First-principles data

r2SCAN run on Li-Ir-In compound LiIrIn₂ in Fm3̄m, No. 225 finished: formation energy per atom = -0.4 eV per atom